Simulation summary

At the SevenNet-0 (machine-learned potential) level, Ti3V2CrN6 (C2/m) shows a formation enthalpy of -1.29 eV per atom.

According to hybrid DFT (HSE06), GeMo2SiSb2 (P-4m2) has a formation enthalpy of -0.05 eV per atom.

According to rev-vdW-DF2, CaLaTeSe (R3m) has a formation enthalpy of -1.81 eV per atom.

According to DFT (PBEsol), GdCuO2 (P63/mmc) has a formation enthalpy of -2.34 eV per atom.

According to DFT-LDA, Li3AuCl4 (R3m) has a formation enthalpy of -1.61 eV per atom.

At the BLYP level, Ti2InS (R3m) shows a formation enthalpy of -0.69 eV per atom.

According to DFT (PBEsol), Zr2Ru3Si (R-3m) has a formation enthalpy of -0.61 eV per atom.

At the r2SCAN+rVV10 level, MgPb2I6 (C2/m) shows a formation enthalpy of -1.15 eV per atom.